Computed values

When HgKRbO (space group Imm2) is calculated with HSE06, the computed band gap is 1.18 eV.
We ran HSE06 on NpLi2Na2O4 (space group C2/m) and found that its computed band gap is 3.11 eV.
We ran HSE06 on K2BiInS4 (space group P2/m) and found that its computed band gap is 2.14 eV.
When Zn2Ir2BaB (space group P4/mmm) is calculated with r2SCAN, the computed band gap is 0.00 eV.
When Ba2Pd3CuSb4 (space group P-4m2) is calculated with r2SCAN, the computed band gap is 0.00 eV.
We ran HSE06 on PaEu3O6 (space group R-3) and found that its computed band gap is 0.00 eV.
We ran r²SCAN+rVV10 on C12H6F2N2O4Zn (space group Fdd2) and found that its computed band gap is 3.23 eV.
When ThCoBi (space group F-43m) is calculated with HSE06, the computed band gap is 1.08 eV.
We ran HSE06 on TaV2O6 (space group Amm2) and found that its computed band gap is 1.39 eV.
We ran HSE06 on sanguite (KCuCl3) (space group P21/c) and found that its computed band gap is 2.97 eV.
We ran HSE06 on CuMg2As2O8 (space group P-1) and found that its computed band gap is 4.29 eV.
When CoCuSe4 (space group P21/c) is calculated with HSE06, the computed band gap is 0.00 eV.
We ran HSE06 on K2FeMo2O8·2H2O (space group P-1) and found that its computed band gap is 3.03 eV.
We ran HSE06 on Ag3N5O6 (space group Cmc21) and found that its computed band gap is 3.57 eV.
We ran HSE06 on GaBa2HP4O14 (space group P-1) and found that its computed band gap is 7.31 eV.
We ran HSE06 on NbS3Br (space group C2/m) and found that its computed band gap is 0.00 eV.
When C6H8N4 (space group Pna21) is calculated with HSE06, the computed band gap is 2.12 eV.
When CoCaTe2O8 (space group Cmmm) is calculated with r²SCAN+U, the computed band gap is 1.23 eV.
We ran HSE06 on AcScO2S (space group P4mm) and found that its computed band gap is 4.51 eV.
We ran HSE06 on Ni2FeTe2 (space group P21/m) and found that its computed band gap is 0.00 eV.
When YMgB5O10 (space group P21/c) is calculated with HSE06, the computed band gap is 7.96 eV.
When HfO2 (space group C2/m) is calculated with HSE06, the computed band gap is 6.19 eV. In experiments on HfO2 (phase not stated), the band gap is 5.8 eV (approximate value).
When Sc2Pt3Cu2 (space group C2/m) is calculated with r2SCAN, the computed band gap is 0.00 eV.
When inverse perovskite PbBa3O is calculated with HSE06, the computed band gap is 0.00 eV.